Calculated properties

[DFT-r2SCAN] Li2PbZrF8 (I-4): field gradient Vzz (Pb) = -2.85 ×10²¹ V/m², field gradient's asymmetry (Pb) = 0.00, field gradient Vzz (Zr) = 0.32 ×10²¹ V/m², field gradient's asymmetry (Zr) = 0.00, quadrupole coupling size (Zr) = 1.37 MHz, highest NQR line (Zr) = 0.411 MHz